potassium chromium iridium arsenide (K2CrIr3As4) (C222); r²SCAN; maximum local magnetic moment: 2.76 Bohr magnetons; saturation magnetisation μ_0M_s: 0.00 T; abs(P(EF)): 0.0 %; min(E_non-FM) − EFM: -8 meV per magnetic atom
Li5SmZn2 (P4/mmm); r²SCAN; ΔHf: -0.11 eV atom⁻¹